DFT results

rock salt ScBi (001) surface, 12.0 Å thick film by DFT (PBE) -> work function Φ 4.16 eV
RuAl2 (110) surface [I4/mmm], 4.5 Å thick film by DFT (PBE) -> work function Φ 4.50 eV